Calculated properties

With HSE06, we obtain for an O vacancy with added 2 H near the interface of orthorhombic Hf0.5Zr0.5O2(100) on amorphous SiO2 (0.3 Å into the orthorhombic Hf0.5Zr0.5O2 from interface 1) (remark: one site in one model; the passivant doesn't stay bonded at the defect; not checked against measurements) a binding energy (positive if bound) relative to 2 free H atoms (Fermi level at the VBM of orthorhombic Hf0.5Zr0.5O2) of 10.55 eV and a binding energy (positive if bound) relative to 2 free H atoms (Fermi level at mid-gap of orthorhombic Hf0.5Zr0.5O2) of 4.98 eV.
With r²SCAN, we obtain for H_i near the a-ZrO2/a-Al2O3 interface (a-Al2O3, 0.6 Å from interface 1, 1 O (q = +1) or 1 Al + 1 Zr (q = -1) neighbors, E_F at a-ZrO2 VBM, chemical potential from the H2 molecule) (remark: one site in one model; the H stays a proton, with its electrons on the stack's own atoms; not checked against measurements) an E_f (q = 0) of 1.43 eV.
With r²SCAN, we obtain for one impact of a neutral 15 eV Ar atom on Si(100)-(2×1), with one Br on each dimer atom (incident along the normal, on a line that passes 0.93 Å from Br 2.1 Å above the top and 0.70 Å from Si at the top, slab at 0 K) (remark: not checked against measurements; one trajectory, not a mean) an E(relaxed slab) + E(departed species at rest) − E(initial slab) − E(free projectile) of 3.40 eV.
Calculations on gaseous SeCl(NHMe)⁻ (doublet, in loosely held pieces, anion of: chloro(methylamido)selenium) with ωB97X-D3(BJ) yield a zero-point energy correction of 1.482 eV, a lowest harmonic frequency of 65 cm⁻¹ and a highest harmonic frequency of 3177 cm⁻¹.
Calculations on an extra Cu atom in amorphous TiSi2O6 (charge +1, mean over cells' lowest sites) with r²SCAN (remark: a learned potential made the glass) yield a Cu Bader charge of 0.76 e and a total magnetic moment of 0 Bohr magnetons.
With r2SCAN+rVV10, we obtain for interstitial Se inside the layer in free-standing monolayer WSe2 (2H) under 2% biaxial tension (remark: the same atoms are lower as another defect; not checked against measurements) a ΔH_f (neutral, Δμ_Se = 0, bulk Se reference) of 4.96 eV, an E_f (q = 0, W-rich) of 5.76 eV and an E_f (q = 0, Se-rich) of 4.96 eV.
With scalar-relativistic CCSD(T), we obtain for the isolated neutral K–Mn diatomic system (different orbitals for different spins, lowest state found) (remark: unlike r2SCAN's) a net number of unpaired electrons at 3 Å of 6.
Calculations on an In atom (bonded to 6 O; 2.73 Å from the defect) at interstitial H (charge -1; as a hydroxyl; nearest metals Zn at 2.5 Å, Zn at 2.5 Å, Zn at 2.6 Å, Zn at 2.6 Å and In at 2.7 Å) in amorphous indium zinc oxide with an atomic In:Zn ratio of 1:2 with r²SCAN (remark: such values missed their lab check, which had only other elements; a learned potential made the glass; it may ionize in a larger cell; metals trap two of the electrons, and in HSE06 such forms are almost never as stable as charge +1; the sign means little, as η is near 1) yield a ¹¹⁵In nuclear quadrupole coupling constant (C_Q) of -164 MHz and an electric-field-gradient (EFG) asymmetry η of 0.96.
With B2GP-PLYP-D3(BJ)//ωB97X-D3(BJ), we obtain for the gas-phase dissociative electron attachment e⁻ + AsH(NHMe)2 → As(NHMe)2 + H⁻ (remark: not checked against measurements) a thermodynamic threshold (T = 0 K) of 2.34 eV.
With r2SCAN-D4//ωB97X-D3(BJ), we obtain for the gas-phase dissociative ionization e⁻ + V(SiH3)3 → V(SiH3)2⁺ (rearranged) + SiH3 + 2 e⁻ (remark: not checked against measurements) a thermodynamic threshold (T = 0 K) of 7.55 eV.
With HSE06, we obtain for a germanium vacancy in zinc-blende Si0.5Ge0.5 (an ordered alloy, charge -1, spin 1/2, about Cs symmetry, nucleus: Si with 3 Ge at 2.42 to 2.47 Å, 3.33 Å from the atom with the most spin) (remark: a lower, rearranged state exists; the state is in doubt; the ground state is unsure; the isotropic part lacks core polarization) a ²⁹Si isotropic hyperfine coupling constant of -363 MHz and an anisotropic ²⁹Si hyperfine constant b (A∥ = a + 2b) of -18.6 MHz.
With PBEsol ΔSCF on r2SCAN+rVV10 geometries, we obtain for a surface Ir atom (bonded to 9 Ir, and to F of the adsorbate; 1.3 Å below the adsorbate-free surface's top heavy atom) beside intact adsorbed BF3 on Ir(111) slab with a p(2×2) array of O adatoms in threefold fcc positions (¼ monolayer) (adsorbate coverage of 0.98 per nm²) (remark: its lab check passed, but had no case like this; a bond of the surface opens) an Ir 4f7/2 binding energy (referenced to the Fermi level, calibrated to one measured line) of 60.53 eV and an Ir 4f7/2 relative binding energy (substrate line set to zero) of -0.28 eV.
With r2SCAN+rVV10, we obtain for the band of the O-H stretch of OH bonded to Hf (the 3rd highest in wavenumber of 3 such; one mode per cell) at the reacting site before the step Hf-O-H* + ZrCl4 → Hf-O-ZrCl3* + HCl (earlier: HfCl4 binds at O-H and loses Cl as HCl, then H2O replaces the grafted group's Cl with OH, releasing HCl (three times)) on α-cristobalite SiO2(101) with 4.9 single silanols per nm² (1.6 nm² cell) (remark: not checked against measurements) an out-of-plane IR intensity per cell of 20 km/mol.
Calculations on the reaction MoH2Cp2* → MoH2(cyclo[CCHCHCHCH])(Cp)* + H* on Si-terminated tetragonal MoSi2(112) with optB88-vdW//rev-vdW-DF2 (remark: the same calculation in rev-vdW-DF2 missed its lab check; the surface itself rearranges; the barrier may be too low, as DFT didn't follow the whole path; a much lower path may exist) yield an activation energy from the adsorbed reactant of 1.30 eV and an apparent activation energy relative to the gas-phase reactant of -0.10 eV.
Calculations on brittle cleavage along a (111) sheet of Sc solutes occupying Cu lattice sites in copper (Cu) (space group #225) (4.52 Sc atoms/nm² (1 per 4 primitive surface cells), charge-neutral supercell, cleaved between atomic layers 2.06 Å apart) with r²SCAN (remark: not checked against measurements) yield a relaxed cleavage energy (sum over both faces) of 2.48 J/m^2.
With DD-r2SCAN, we obtain for an iridium interstitial in m-hafnia (total spin moment of 0 μB in the +3 charge state and 1 μB in the +2 charge state) (remark: a lower electronic state was found; the host also self-traps holes; such barriers missed their lab check, and real ones can be far lower) a non-radiative hole-capture barrier by Marcus theory, starting from charge state +2 of 0.00 eV.
Calculations on the reaction N-H* + MoCl5 → N-MoCl4* + HCl at a full inhibitor layer of pivalic acid (bound by tBuCOOH + NH2* → C5H9O2* + NH3; 3.4 per nm²) on amorphous Si3N4 film surface with NH2 and NH site densities of 4.3 and 4.3 nm⁻², respectively (A = 1.16 nm², P = 10 Pa) with transition-state theory on r2SCAN+rVV10 (remark: not checked against measurements; from a constrained structure, not a true saddle; its edge-sharing tetrahedra may be unusually reactive; one patch of a glass that a learned potential made; the slab has a lower form; with estimated vibrations) yield a log10 of the prefactor of the reaction from the adsorbed state in s⁻¹ at 400 °C of 10.7 and a log10 of the forward rate constant from the adsorbed state (s⁻¹) at 400 °C of -31.4.
Calculations on the reaction TaI5* + AlCl3* → AlCl3I* + TaI4* on Al-terminated Al3Ta(110) with r2SCAN+rVV10//rev-vdW-DF2 (remark: the same calculation in rev-vdW-DF2 missed its lab check; close to its periodic image, so may depend on the cell's size; further bonds break past the saddle) yield a ΔE‡ from the separately adsorbed reactants of 0.68 eV.
Calculations on a 4-layer stack of H-MoTe2 in AbA CaC AbA BaB stacking (bottom-up stacking notation, uppercase anions) with HSE06-D3(BJ) on r2SCAN+rVV10 geometries (remark: not checked against measurements) yield a change in electrostatic potential from the bottom vacuum to the top vacuum of -1.1 mV and a 2D polarization P_z (+z upward, normal to the layers) of -0.010 pC/m.
Calculations on the prismatic stacking fault on (11-20) in GaP (space group P63mc) (with a shift of 1/2[1-101]) with HSE06 on r2SCAN geometries (remark: not checked against measurements) yield a fault energy per unit area of 523 mJ/m².
Calculations on a Zn atom (bonded to 5 O at 2.02 to 2.10 Å) in amorphous indium zinc oxide with an atomic In:Zn ratio of 1:1 (pristine, quenched model 1) with r²SCAN (remark: such values missed their lab check; a learned potential made the glass) yield a ⁶⁷Zn NMR quadrupolar coupling parameter C_Q of 12.8 MHz and an electric-field-gradient (EFG) asymmetry η of 0.21.
Calculations on the intermediate in the aqueous oxidation of the Si-Si bond of SiH(SiH3)2-SiH3 (a cluster model of silicon) by H2O2 with F⁻ (3 further explicit waters, etchant at 1 mol/L, its parts already together, multistep oxidation; at this point: with the bond whole) with ωB97M-V/SMD//B3LYP-D4 yield a WBI(Si–Si_leaving) of 0.91, a net atomic charge of the silicon centre from intrinsic atomic orbitals of -0.04 e and a charge of the departing Si atom in the intrinsic atomic orbital basis of 0.55 e.
Calculations on an aluminum-for-zirconium substitution in ordered Hf0.5Zr0.5O2 (space group #7) (polar orthorhombic phase, Hf and Zr in alternate (001) planes, charge +1, spin 1, about C1 symmetry) with DD-PBE0 on HSE06 geometries (remark: a lower, rearranged state exists) yield a net unpaired spin on all aluminum atoms combined of -0.01 electrons, a net unpaired spin on all hafnium atoms combined of -0.03 electrons, a net unpaired spin on all oxygen atoms combined of 2.06 electrons and a net unpaired spin on all zirconium atoms combined of -0.01 electrons.
Calculations on gaseous Ti(O)H2⁻ (doublet, anion of: dihydridooxotitanium) with ωB97X-D3(BJ) yield a zero-point energy correction of 0.308 eV.